Calculated properties

| crystal | space group | functional | result |
|---|---|---|---|
| rhombohedral IrY3O6 | R-3, no. 148 | r2SCAN | Bader partial charge averaged over Y sites 2.21 e; Bader partial charge averaged over Ir sites 1.33 e; Bader partial charge averaged over O sites -1.33 e |
| triclinic SnSO4 | P-1, no. 2 | r²SCAN+rVV10 | Bader partial charge averaged over Sn sites 1.59 e; Bader partial charge averaged over S sites 4.08 e; Bader partial charge averaged over O sites -1.42 e |
| hexagonal Al2Bi2Ag2S3Cl8 | P-62c, no. 190 | r²SCAN+rVV10 | Bader partial charge averaged over Ag sites 0.48 e; Bader partial charge averaged over Bi sites 1.44 e; Bader partial charge averaged over Al sites 2.46 e; Bader partial charge averaged over S sites -0.76 e; Bader partial charge averaged over Cl sites -0.81 e |
| tetragonal PdCoTi2 | P4/mmm, no. 123 | r2SCAN | Bader partial charge averaged over Ti sites 1.35 e; Bader partial charge averaged over Co sites -1.28 e; Bader partial charge averaged over Pd sites -1.41 e |
| Ca2ScInO5 | Cmc21 | r2SCAN | Bader partial charge averaged over Ca sites 1.58 e; Bader partial charge averaged over Sc sites 2.02 e; Bader partial charge averaged over In sites 1.87 e; Bader partial charge averaged over O sites -1.41 e |
| orthorhombic AuPtNb | Cmcm, no. 63 | r2SCAN | Bader partial charge averaged over Nb sites 1.18 e; Bader partial charge averaged over Pt sites -0.92 e; Bader partial charge averaged over Au sites -0.27 e |
| tetragonal Sn3PtPd4Sr2 | P-4m2, no. 115 | r2SCAN | Bader partial charge averaged over Sr sites 1.42 e; Bader partial charge averaged over Pd sites -0.71 e; Bader partial charge averaged over Pt sites -0.80 e; Bader partial charge averaged over Sn sites 0.27 e |
| monoclinic Tl2TeSe4 | C2/m, no. 12 | r²SCAN+rVV10 | Bader partial charge averaged over Tl sites 0.57 e; Bader partial charge averaged over Te sites 0.39 e; Bader partial charge averaged over Se sites -0.38 e |
| orthorhombic InAu3Pd | Cmcm, no. 63 | r2SCAN | Bader partial charge averaged over Pd sites -0.21 e; Bader partial charge averaged over Au sites -0.24 e; Bader partial charge averaged over In sites 0.92 e |
| monoclinic LiCeC2N4 | P21/m, no. 11 | r2SCAN | Bader partial charge averaged over Li sites 0.89 e; Bader partial charge averaged over Ce sites 2.15 e; Bader partial charge averaged over C sites 1.73 e; Bader partial charge averaged over N sites -1.62 e |
| tetragonal Pd2La2Sr | P4/mbm, no. 127 | r2SCAN | Bader partial charge averaged over Sr sites 0.84 e; Bader partial charge averaged over La sites 1.20 e; Bader partial charge averaged over Pd sites -1.62 e |
| YPdPtZn | R3m | r2SCAN | Bader partial charge averaged over Y sites 1.80 e; Bader partial charge averaged over Pd sites -0.80 e; Bader partial charge averaged over Pt sites -1.34 e; Bader partial charge averaged over Zn sites 0.34 e |
| monoclinic C8H6S2 | P21/c, no. 14 | r²SCAN+rVV10 | Bader partial charge averaged over C sites -0.13 e; Bader partial charge averaged over H sites 0.09 e; Bader partial charge averaged over S sites 0.25 e |
| trigonal PbAg2Cs3F9 | P-3m1, no. 164 | r2SCAN | Bader partial charge averaged over Cs sites 0.92 e; Bader partial charge averaged over Ag sites 1.10 e; Bader partial charge averaged over Pb sites 1.81 e; Bader partial charge averaged over F sites -0.75 e |
| triclinic Ni9ZnO10 | P-1, no. 2 | r²SCAN+U | Bader partial charge averaged over Zn sites 1.35 e; Bader partial charge averaged over Ni sites 1.29 e; Bader partial charge averaged over O sites -1.30 e |
| cubic NiK2F6 | Fm-3m, no. 225 | r²SCAN+U | Bader partial charge averaged over K sites 0.91 e; Bader partial charge averaged over Ni sites 1.86 e; Bader partial charge averaged over F sites -0.61 e |
| C4H6MnO6 | P212121 | r²SCAN+U+rVV10 | Bader partial charge averaged over Mn sites 1.61 e; Bader partial charge averaged over H sites 0.36 e; Bader partial charge averaged over C sites 0.98 e; Bader partial charge averaged over O sites -1.28 e |
| monoclinic TaAg3Br2Cl6 | C2/m, no. 12 | r²SCAN+rVV10 | Bader partial charge averaged over Ag sites 0.58 e; Bader partial charge averaged over Ta sites 2.56 e; Bader partial charge averaged over Br sites -0.45 e; Bader partial charge averaged over Cl sites -0.57 e |
| monoclinic Cd2PbBr6 | C2/m, no. 12 | r²SCAN+rVV10 | Bader partial charge averaged over Pb sites 1.17 e; Bader partial charge averaged over Cd sites 1.08 e; Bader partial charge averaged over Br sites -0.56 e |
| Sc2MnPtC | P4/mmm | r2SCAN | Bader partial charge averaged over Sc sites 1.68 e; Bader partial charge averaged over Mn sites 0.65 e; Bader partial charge averaged over Pt sites -2.04 e; Bader partial charge averaged over C sites -1.98 e |
| PtB | R-3m | r2SCAN | Bader partial charge averaged over Pt sites -0.51 e; Bader partial charge averaged over B sites 0.51 e |
| hexagonal La15Ge9O | P63mc, no. 186 | r2SCAN | Bader partial charge averaged over La sites 1.25 e; Bader partial charge averaged over Ge sites -1.89 e; Bader partial charge averaged over O sites -1.44 e |
| monoclinic CaB2S4 | P21/c, no. 14 | r2SCAN | Bader partial charge averaged over Ca sites 1.57 e; Bader partial charge averaged over B sites 1.65 e; Bader partial charge averaged over S sites -1.22 e |
| tetragonal AlMo2V3 | P4/mmm, no. 123 | r2SCAN | Bader partial charge averaged over V sites 0.54 e; Bader partial charge averaged over Mo sites -0.76 e; Bader partial charge averaged over Al sites -0.10 e |
| monoclinic TeAt | C2/m, no. 12 | r²SCAN+rVV10 | Bader partial charge averaged over Te sites 0.15 e; Bader partial charge averaged over At sites -0.15 e |
| monoclinic ThCu2Na2S4 | C2/m, no. 12 | r2SCAN | Bader partial charge averaged over Na sites 0.88 e; Bader partial charge averaged over Cu sites 0.42 e; Bader partial charge averaged over Th sites 2.27 e; Bader partial charge averaged over S sites -1.22 e |
| tetragonal Ti2Zr2SbAs | I4mm, no. 107 | r2SCAN | Bader partial charge averaged over Zr sites 1.20 e; Bader partial charge averaged over Ti sites 0.72 e; Bader partial charge averaged over Sb sites -1.88 e; Bader partial charge averaged over As sites -1.95 e |
| Mg3P2 | Ia-3 | r2SCAN | Bader partial charge averaged over Mg sites 1.63 e; Bader partial charge averaged over P sites -2.44 e |
| tetragonal AuNbTi2C | P4/mmm, no. 123 | r2SCAN | Bader partial charge averaged over Ti sites 1.49 e; Bader partial charge averaged over Nb sites 1.30 e; Bader partial charge averaged over Au sites -2.09 e; Bader partial charge averaged over C sites -2.19 e |
| orthorhombic AlRhRuY2 | Imm2, no. 44 | r2SCAN | Bader partial charge averaged over Y sites 1.61 e; Bader partial charge averaged over Ru sites -2.32 e; Bader partial charge averaged over Rh sites -2.17 e; Bader partial charge averaged over Al sites 1.28 e |
| Mg5Ag4Al | P4/mmm | r2SCAN | Bader partial charge averaged over Mg sites 1.55 e; Bader partial charge averaged over Ag sites -1.58 e; Bader partial charge averaged over Al sites -1.42 e |
| orthorhombic Al4SrSe7 | Pmn21, no. 31 | r²SCAN+rVV10 | Bader partial charge averaged over Sr sites 1.61 e; Bader partial charge averaged over Al sites 2.23 e; Bader partial charge averaged over Se sites -1.50 e |